## orthorhombic gadolinium magnesium aluminum oxide GdMgAlO4 (No. 62)
DFT-r2SCAN results
cell volume per atom: 10.4 Å^3/atom

## YAgSb2 (P4/nmm)
DFT-r2SCAN results
ρ_calc: 7.42 g/cm^3
E_hull (compound itself excluded from the hull): -3 meV/atom
E_coh: 3.72 eV per atom
electronic density of states at the Fermi level N(E_F): 0.27 per eV per atom

## BaTh2Sb2S (P4/nmm), (001) surface
r2SCAN+rVV10 results
workfunction: 1.68 eV

## monoclinic CaYNiTaO6 (No. 7)
r2SCAN+U results
shear modulus μ: 80 GPa
elastic modulus (E): 209 GPa

## cubic silver scandium vanadium oxide Ag3Sc2V3O12 (No. 230)
DFT-r2SCAN results
ΔE_f: -2.37 eV per atom

## tetragonal sodium lanthanum tantalum oxide NaLaTa2O7 (No. 91)
DFT-r2SCAN results
cell volume per atom: 13.3 Å^3/atom

## Hf32CuC28S8 (P-3m1)
DFT-r2SCAN results
magnetization M: 0.00 Bohr magnetons per atom

## rhombohedral Sr-Ca-Ni compound SrCa3Ni13 (No. 160)
DFT-r2SCAN results
cell volume per atom: 15.4 Å^3/atom

## tetragonal lanthanum aluminum nitride LaAlN2 (No. 122)
DFT-r2SCAN results
ΔE_f: -1.43 eV per atom

## cubic copper sulfide Cu2S (No. 214)
DFT-HSE06 results
calculated smallest valence-to-conduction band separation at the same k-point: 0.90 eV
measured: Cu2S (γ (chalcocite), P21/c): smallest direct gap 1.83 eV (film, 300 K, transmission and reflection)

## 2H-SrNiO3
DFT-HSE06 results
calculated smallest valence-to-conduction band separation at the same k-point: 3.21 eV

## orthorhombic Be3ZnGa4As4Te4 (No. 17)
r2SCAN+rVV10 results
cell volume per atom: 23.2 Å^3/atom

## Ta4Pt5Sn5 (I-4)
DFT-r2SCAN results
ΔE_f: -0.57 eV per atom

## BaLa2BC2O (Cmcm)
DFT-r2SCAN results
ΔE_f: -1.03 eV per atom

## tetragonal Zr-Ag-Al compound Zr2Ag2Al (No. 127)
DFT-r2SCAN results
magnetization M: 0.00 Bohr magnetons per atom

## K2NaVSe4 (Fddd)
DFT-HSE06 results
calculated E_g: 2.15 eV